Simulation summary

At the ωB97M-V//r2SCAN+rVV10 level, the reaction Sc(OCH3)2* + F* + CH3OH(g) → Sc(OCH3)3* + HF(g) at a top Sc atom (originally bonded to 5 F) on ScF<sub>3</sub>(100) (5-fold-coordinated site) (surface area of 1.62 nm² per cell) (remark: not checked against measurements; a state may be metastable) shows a ligand-uptake reaction energy of 0.75 eV.

At the HSE06 hybrid DFT level, interstitial H in amorphous Ga-Zn oxide (Ga:Zn = 1:1) (mean over 3 sites with 1 Ga around the site) (remark: a learned potential made the glass; not checked against measurements; in r2SCAN it would probably ionise first at some sites) shows an easiest single-hop barrier for hydrogen migration among the metal cations, charge state -1 of 1.13 eV.

At the r2SCAN+rVV10 level, wurtzite Al<sub>0.75</sub>Sc<sub>0.25</sub>N with Zn on 8.33% of the cation sites and O on 8.33% of the anion sites (cell and ions relaxed to zero stress, single Al<sub>32</sub>Sc<sub>12</sub>Zn<sub>4</sub>N<sub>44</sub>O<sub>4</sub> SQS cell) shows an average AIM (Bader) charge of Al of 2.50 e, an average AIM (Bader) charge of Zn of 1.11 e, an average AIM (Bader) charge of Sc of 1.90 e, an average AIM (Bader) charge of N of -2.30 e and an average AIM (Bader) charge of O of -1.51 e.

At the PBEsol ΔSCF on r2SCAN+rVV10 geometries level, a surface Co atom (bonded to H and 9 Co, and to S of the adsorbate; 0.1 Å above the adsorbate-free surface's top heavy atom) beside the adsorbed product of the step EtSH → SEt* + H* (EtSH dissociates at a bond to H) on pristine Co(0001) (areal coverage of 1.19 per square nanometer) (remark: its lab check passed, but had no case like this; its calibration, in a metal, may not carry over; the product may have lower forms; about the mean of a spin-split line) shows a Co 2p3/2 BE (vs. E<sub>F</sub>, one-point calibration to experiment) of 778.24 eV.

According to HSE06 on r2SCAN geometries, an O atom (bonded to 2 Ga and 2 Zn; 3.60 Å from the defect) at an O vacancy (charge 0; the missing O was bonded to 1 In and 3 Ga; nearest metals Ga at 1.4 Å, Ga at 1.5 Å, Ga at 2.4 Å, In at 2.4 Å and Ga at 3.2 Å) in amorphous multicomponent oxide with In, Ga and Zn cations in a mole ratio of 1:3:2 (remark: such values missed their lab check; a learned potential made the glass) has a nuclear quadrupole coupling constant C_Q of ¹⁷O of 4.04 MHz.

At the optB88-vdW//rev-vdW-DF2 level, CH<sub>3</sub>NH on a C54 TiSi<sub>2</sub>(131) surface terminated by both Si and Ti atoms (indexed with a < b < c) (remark: the same calculation in rev-vdW-DF2 missed its lab check) shows a ΔE<sub>form</sub> with CH<sub>4</sub>, NH<sub>3</sub> and H<sub>2</sub> gases as the energy reference of -0.31 eV.

At the transition-state theory on rev-vdW-DF2//r2SCAN+rVV10 level, GaCl3 adsorbed on a full inhibitor layer of (dimethylamino)trimethylsilane (bound by SiMe3(NMe2) → SiC5H14N* + ½ H2; 2.0 per nm²) on bare Mo(110) surface (A = 1.54 nm² per cell) (remark: not checked against measurements; with estimated vibrations) shows an Arrhenius activation energy of molecular desorption at 250 °C of 1.76 eV, a common logarithm of k<sub>des</sub> in s⁻¹ for the molecularly adsorbed species leaving intact at 150 °C of -3.7, a common logarithm of k<sub>des</sub> in s⁻¹ for the molecularly adsorbed species leaving intact at 250 °C of 0.3 and a common logarithm of k<sub>des</sub> in s⁻¹ for the molecularly adsorbed species leaving intact at 350 °C of 3.0.

At the r2SCAN+rVV10//rev-vdW-DF2 level, CHCHCCCHC_ads on iridium (211) (remark: the same calculation in rev-vdW-DF2 missed its lab check) shows a formation energy (reference species: CH<sub>4</sub>(g), H<sub>2</sub>(g)) of 6.31 eV.

According to r2SCAN+rVV10, wurtzite Al0.75Sc0.25N with Y on 8.33% of the cation sites ((0001) film at +3% biaxial strain, one quasi-random Al32Sc12Y4N48 cell, lowest unconstrained path found for polarization reversal in 48 formula units) has a saddle-point volume per cation site of 23.77 Å^3, an axial ratio c/a of the saddle-point configuration of 1.419 and a calculated bandgap energy (at the transition state) of 2.68 eV.

According to LAK ΔSCF on r2SCAN geometries, an O atom (of a hydroxyl; neighbours Ga at 1.87 Å (which has 4 O), Zn at 2.00 Å (4 O); H at 0.989 Å; 0.99 Å from the defect) at interstitial H (charge +1; as a hydroxyl; nearest metals Ga at 2.3 Å, Zn at 2.4 Å, Zn at 2.5 Å, Ga at 2.6 Å and Zn at 3.2 Å) in amorphous InGaZnO4 (cooled at 3 K/ps) (remark: a learned potential made the glass; without the cell's charged background, about 0.2 eV higher per unit of positive charge) has an O 1s BE shift vs. mean O BE of the defect-free film of 1.64 eV.

According to HSE06 hybrid DFT, a titanium interstitial (Ti<sub>i</sub>) in silicon (Si) (charge +1, spin 3/2, about Td symmetry, nucleus: Si with 4 Si at 2.35 to 2.36 Å, 4.53 Å from the atom with the most spin, mean of 12 alike) has a net spin within the atom's Voronoi cell of 0.007 electrons, a s-projected spin magnetization within the atom's PAW sphere of 0.001 electrons, a net p-electron spin within the atom's projector augmented-wave sphere of -0.002 electrons and a d-projected spin magnetization within the atom's PAW sphere of 0.002 electrons.

According to harmonic transition-state theory on r2SCAN+rVV10//rev-vdW-DF2, Al(Me-amd)Cl₂* → AlCl₂* + Me-amd* on Al/Sc-terminated Al₃Sc(111) (Me-amd: N,N'-dimethylacetamidinate) (remark: the same calculation in rev-vdW-DF2 missed its lab check on barriers) has a log10 of the backward rate constant in site⁻¹ s⁻¹ at 300 °C and unit coverages of 7.8 and a log10 of the fraction of gas-phase collisions with the surface that lead to reaction at 300 °C of 0.0.